At the PET-MAD-S 1.6 (machine-learned potential) level, orthorhombic RhCu5 (Cmmm) shows a ΔEf of 0.01 eV/atom.
According to HSE06+D3(BJ), Ge2S3Se (Cm) has a ΔEf of -0.41 eV/atom.